Calculations on Na2MnU2(C2O4)6·4H2O in P-1 with r2SCAN+U yield an absolute value of eQV_zz/h at the manganese nucleus of 14.5 MHz and a maximum manganese nuclear quadrupole resonance (NQR) frequency of 4.02 MHz.

With DFT (r2SCAN), we obtain for Sc2TiPd9 in P4/mmm, #123 an Im ε_inter at ħω = 0.5 eV of 20, an Im ε_inter at ħω = 0.75 eV of 6.9, an Im ε_inter at ħω = 1 eV of 5.6, an Im ε_inter at ħω = 1.25 eV of 15, an Im ε_inter at ħω = 1.5 eV of 34 and an Im ε_inter at ħω = 2 eV of 32.

With DFT (r2SCAN), we obtain for Cr2RuC in R3m, #160 a Drude plasma frequency of 3.34 eV, a root-mean-square Fermi velocity of 2.50 ×10⁵ m/s, an electrical resistivity times electron MFP of 12.1 ×10⁻¹⁶ Ω m², a minimum unscreened plasma frequency of 2.39 eV, a maximum plasma energy ħω_p of 3.73 eV and a ρ0λ along the best axis of 9.95 ×10⁻¹⁶ Ω m².

With DFT (r2SCAN), we obtain for Mn2Ni9Bi in P4/mmm, #123 a 3d orbital population per Mn atom (occupied states) of 5.7, an occupied Mn 3d band centre relative to EF of -2.61 eV, a 3d orbital population per Ni atom (occupied states) of 8.8, an occupied Ni 3d band centre relative to EF of -2.05 eV, a 6s orbital population per Bi atom (occupied states) of 1.7 and an occupied Bi 6s band centre relative to EF of -12.22 eV.

Calculations on Na2DyTmS4 in P2/m, #10 with DFT (r2SCAN) yield a volume of 22.2 Å3/atom.

With r2SCAN+U, we obtain for Li2Fe2TiO5 in P1, #1 a magnetic moment per atom of 0.00 μB per atom.

With DFT (r2SCAN), we obtain for Ni2CuIn in Pmmn, #59 a resistivity–mean free path product along the worst axis of 13.2 ×10⁻¹⁶ Ω m².

Calculations on Cr3Te2S2 in C2/m with DFT (r2SCAN) yield a magnitude of the Te spin magnetic moment with spin-orbit coupling of 0.17 Bohr magnetons and a net spin moment μS from a spin-orbit calculation of 10.01 μB per formula unit.

With DFT (r2SCAN), we obtain for Ti3Pd12Ag in P4/mmm a heat of formation of -0.53 eV per atom.

With DFT (r2SCAN), we obtain for Ta5Fe4Ru in P4/mmm, #123 a volume magnetization μ0M of 0.37 T and a P(EF) of 62 %.

Calculations on RbAlTe2 in I4/mcm, #140 with r2SCAN+rVV10 yield an in-plane (ab) electron effective mass of 0.39 m_0 and a c-axis electron effective mass of 0.36 m_0.

With r2SCAN shifted to the HSE06 gap, we obtain for Ag3Sc3ZrS8 in R-3m, #166 an ordinary index no at 589 nm (E ⊥ c) of 3.04 and an index of refraction for c-polarized light (589 nm) of 2.84.

Calculations on Dy3Ni6Si2 in Im-3m, #229 with DFT (r2SCAN) yield an Im ε_inter at ħω = 3 eV of 11 and an Im ε_inter at ħω = 5 eV of 8.0.

Calculations on CaCu4Al in Cmmm, #65 with DFT (r2SCAN) yield a main component Vzz of the EFG tensor at Ca of 2.31 ×10²¹ V/m², a Ca quadrupolar asymmetry parameter ηQ of 0.23, an absolute value of eQV_zz/h at the calcium nucleus of 2.28 MHz, a maximum calcium nuclear quadrupole resonance (NQR) frequency of 0.485 MHz, a main component Vzz of the EFG tensor at Al of 1.71 ×10²¹ V/m² and an Al quadrupolar asymmetry parameter ηQ of 0.16.

With r2SCAN+U, we obtain for Na4Co7(PO4)6 in Cm, #8 a convex hull distance ΔE_hull of 4 meV atom⁻¹ and a density of 3.79 g/cc.

Calculations on Zr2Ir3Ga in P63/mmc with DFT (r2SCAN) yield an avg. Bader vol. (Zr) of 13.5 Å3, an avg. Bader vol. (Ir) of 20.3 Å3 and an avg. Bader vol. (Ga) of 11.7 Å3.

With DFT (r2SCAN), we obtain for Sr4MnN4 in P-1, #2 an electron DOS effective mass of 2.2 m_0, an effective conduction band density of states (300 K) of 8.3e+19 cm^-3, a CB1–CB2 separation within the CBM spin channel of 0.28 eV, a mh of 2.4 m_0, a mh* (DOS) of 3.0 m_0 and an effective valence band density of states (300 K) of 1.3e+20 cm^-3.

Calculations on Heusler Pd2HfAl in Fm-3m, #225 with DFT (r2SCAN) yield a wavelength of the reflectance dip of 560 nm and a dip reflectance of 32 %.

Calculations on LaFe2SiP in I4mm, #107 with DFT (r2SCAN) yield a modulus of rigidity of 68.3 GPa, an elastic modulus (E) of 165 GPa, a Poisson's coefficient ν of 0.21, a density of 6.19 g/cc, a hydrostatic bulk modulus of 89.4 GPa and a universal anisotropy index A^U of 1.2.

Calculations on Sc4Pd3Ag in P4/mmm with DFT (r2SCAN) yield a resistivity–mean free path product along the worst axis of 16.1 ×10⁻¹⁶ Ω m².

With hybrid DFT (HSE06), we obtain for Cu2InAlSe3S in P1, #1 a calculated Eg (direct) of 1.59 eV and a calculated band gap in the presence of spin-orbit coupling of 1.58 eV.

Calculations on NiBr2 in R-3m, #166 with r2SCAN+U+rVV10 yield an in-plane (ab) electron effective mass of 2.0 m_0.

With DFT (r2SCAN), we obtain for Sc2GaGe2 in P4/mbm an Im ε_inter at ħω = 3 eV of 20 and an Im ε_inter at ħω = 5 eV of 10.

With r2SCAN+rVV10, we obtain for C2H6Ag2N12 in C2/c, #15 a 1s orbital population per H atom (occupied states) of 0.5 and a band center ε_1s − E_VBM of occupied H states of -7.50 eV.

Calculations on Cs3SrNp2O9 in P3m1, #156 with r2SCAN+U yield a NN Np–O separation of 1.97 Å, a NN Sr–O separation of 2.52 Å and a NN Cs–O separation of 3.10 Å.

With r2SCAN+U, we obtain for TlCe(SO4)2 in R-3m a magnetic moment per atom of 0.08 μB per atom.

Calculations on Ag4BeF6 in Cc with DFT (r2SCAN) yield a convex hull distance ΔE_hull of 16 meV atom⁻¹, a cohesive energy Ec of 3.66 eV per atom and a density of 6.16 g/cc.

Calculations on Hf8RuTe6 in Pmmn, #59 with DFT (r2SCAN) yield a 5d orbital population per Hf atom (occupied states) of 3.1, an occupied Hf 5d band centre relative to EF of -2.39 eV, a 4d orbital population per Ru atom (occupied states) of 7.3, an occupied Ru 4d band centre relative to EF of -2.90 eV, a 5s orbital population per Te atom (occupied states) of 1.7 and an occupied Te 5s band centre relative to EF of -12.26 eV.

With DFT (r2SCAN), we obtain for filled skutterudite BaRu4P12 a volume of 15.8 Å3/atom.

Calculations on SrAu2O4 in I41/a, #88 with DFT (r2SCAN) yield an elastic stiffness constant C16 of -18.4 GPa.

With DFT (r2SCAN), we obtain for K2Nd(NO3)5·2H2O in Fdd2, #43 a main component Vzz of the EFG tensor at K of 0.97 ×10²¹ V/m², a K quadrupolar asymmetry parameter ηQ of 0.63, an absolute value of eQV_zz/h at the potassium nucleus of 1.41 MHz and a maximum potassium nuclear quadrupole resonance (NQR) frequency of 0.750 MHz.

Calculations on MgHfIrGa in F-43m, #216 with DFT (r2SCAN) yield a small-sphere absorption in water over the 400–700 nm range of 13 μm²/μm³ and a small-sphere absorption in water over the 700–1350 nm range of 5.4 μm²/μm³.